First-principles data

When Nb₆Mo₅Al in Immm is calculated with SOGGA11, the volume per atom is 16.5 Å³ per atom.